Computed values

clean Si(100)-p(2×2) (buckled dimers) + 5.1 HBr/nm², recoil ejection of SiH2 from the surface, one run with SiH2 recoiling as a unit at an initial 6.18 eV along the outward normal, bound to the surface by 2 Si–Si bonds, its Si starting 2.05 Å below the uppermost atom, 1.18 nm² supercell at 0 K
functional: r2SCAN molecular dynamics
vertical displacement of SiH2 at 8.63 fs: 0.53 Å
vertical displacement of SiH2 at 18.73 fs: 1.05 Å
vertical displacement of SiH2 at 31.42 fs: 1.55 Å
vertical displacement of SiH2 at 48.87 fs: 2.01 Å
vertical displacement of SiH2 at 75.27 fs: 2.50 Å
vertical displacement of SiH2 at 106.07 fs: 3.02 Å